We ran DFT-PBEsol on the (110) face of NiPt₂Co (space group P4/mmm) (slab thickness = 5.7 Å) and found that its E_surf is 2.53 J/m2.

We ran DFT-r2SCAN on a neutral Al-on-Mo antisite (site 3 of 3) in Mo3Co2PtAl2 (space group Pm) (32-atom cell) (remark: doubtful: the cells may be in different spin or electronic states, so their differences needn't come from the stated change) and found that its density of electronic states g(E) within roughly 0.4 eV on either side of the Fermi level is 0.684 states/eV per atom and its net spin magnetic moment per cell is 15.72 μB.

We ran DFT (LDA) on ZrBr₂I₂ (space group P1̄) and found that its computed largest energy gap near the Fermi level is 1.837 eV and its computed ε(lowest unoccupied) − ε(highest occupied) is 1.837 eV.

We ran r²SCAN+rVV10 on the neutral Te_W defect (site 2 of 2) in CrW₂Se₄Te₂ (space group P3m1) (36 atoms per supercell, pure elements as reference) (remark: doubtful) and found that its defect formation enthalpy ΔHf is 4.34 eV.

We ran PET-MAD-S 1.6 (machine-learned potential) on the (100) surface of NbSn2 (space group I4/mmm) (7.3 Å film) and found that its E_surf is 1.43 J/m2.

We ran DFT-HSE06 on the (101) surface of Hf4NiAl (space group P4/mcc) (8.1 Å film) and found that its work function Φ is 3.70 eV.

We ran MS-PBEl on InAg₂Sr₅ (space group Fmmm) and found that its density of electronic states g(E) within roughly 0.4 eV on either side of the Fermi level is 0.765 states/eV per atom.

When Ga₂RuSc₄Mg (space group R3̄m) is calculated with DFT-PBEsol, the density of electronic states g(E) within roughly 0.4 eV on either side of the Fermi level is 0.468 states/eV per atom.

We ran DFT-PBEsol on a neutral Rb interstitial in RbFeGaF6 (space group P312) (27-atom cell) and found that its net spin magnetic moment per cell is 11.07 μB and its maximum spin magnetic moment on a single atom is 3.368 μB.

We ran r²SCAN+rVV10 on Pt5Se6Te4 (space group P-3m1) and found that its density of electronic states g(E) within roughly 0.4 eV on either side of the Fermi level is 0.329 states/eV per atom.

When the neutral V_Sb defect in NiInSb (space group F4̄3m) (supercell of 24 atoms) is calculated with optB88-vdW, the density of electronic states g(E) within roughly 0.4 eV on either side of the Fermi level is 0.428 states/eV per atom.

When the Hf_Y defect in CuYSe₂ (space group P2₁/c) (1-in-8 replacement) is calculated with DFT-HSE06, the computed largest energy gap near the Fermi level is 1.509 eV and the computed ε(lowest unoccupied) − ε(highest occupied) is 0.000 eV.